Calculated properties

Calculations on the K_Ga defect in monoclinic gallium(III) oxide (on Ga bonded to 4 O at 1.84 Å on average, magnetization 4 μB per cell at charge +2 and 3 μB per cell at charge +1, not the lowest-energy form at charge +1) with r²SCAN (remark: the same atoms are lower as another defect; the spin is unsure; one charge would lose its carrier to a band; the host also self-traps holes; such energies were too low in their lab check) yield a vertical valence-band-to-defect transition energy, initial charge +2 of 0.48 eV.